Simulation summary

Task: estimate the PBEsol+D3(BJ) result for Al₃Ga₅C₆ (space group #6) (remark: doubtful: it includes the strain energy of another functional's geometry).
Answer: ΔH_mix relative to Al₄C₃ (R3̄m) and Ga₄C₃ (R3̄m) 8.776 meV atom⁻¹

Q: What does PBEsol+D3(BJ) give for Al₃GaC₃ (space group #6) (remark: doubtful: it includes the strain energy of another functional's geometry)?
A: The ΔH_mix relative to Al₄C₃ (R3̄m) and Ga₄C₃ (R3̄m) is 4.525 meV atom⁻¹.